First-principles data

At the rMS-RPBEl level, Ti₂InN (No. 194) shows a density of states within about 0.4 eV of the Fermi level of 0.509 states/eV per atom.

At the MS0 level, ScHfP2 (R-3m) shows a density of states within about 0.2 eV of the Fermi level of 0.333 states/eV per atom and a mean Fermi velocity of 7.152 10⁵ m/s.

According to DFT (PBEsol), a (110) slab of ordered Cs₀.₂Rb₀.₈Br (No. 139) (d_slab = 3.5 Å) has an ionization energy of 5.63 eV.

At the HSE06 hybrid DFT level, the point defect In_Ge (next to 2 Ge, 3 Si, 3 Ti and 2 Zr) in ordered Zr₀.₂₅Ti₀.₇₅Ge₀.₇₅Si₁.₂₅ (No. 3) (1-in-9 replacement) shows a substitution energy of 1.50 eV.

At the HSE06 hybrid DFT level, the (11-20) surface of SnHgS2 (P-3m1) (9.1 Å film) shows an ionization energy of 5.50 eV.

According to r²SCAN+D3(BJ), Y2GeCl2 (R-3m) has a lattice constant a of 4.062 Å and a lattice constant c of 27.66 Å.

According to r2SCAN meta-GGA, the point defect Ga_Al (site 1 of 3) in Ca₂MgAu₃Al₄ (No. 21) (1-in-12 replacement) has a lattice constant a of 6.068 Å, a lattice constant b of 6.072 Å, a lattice constant c of 11.15 Å, a mean distance from the doped site to its 4 nearest neighbours of 2.610 Å and a change in volume per atom of 0.010 %.

At the rev-vdW-DF2 level, a sheet of WMoSe2Te2 (C2/m) (1 layer) shows a theoretical band gap of 1.33 eV.

According to r2SCAN meta-GGA, zincblende magnesium selenide (No. 216) has an electron effective mass of 0.21 electron masses.

At the DFT (PBEsol) level, the (101) surface of NbCrN (P4/nmm) (5.5 Å film) shows a surface energy of 3.66 J/m².

According to HISS, a (110) slab of HfV₂O₆ (No. 12) (d_slab = 12.9 Å) has an electron affinity of 3.78 eV.

At the HISS level, a (001) slab of Ir₅Rh₄ (No. 71) (d_slab = 5.7 Å) shows a work function of 5.41 eV.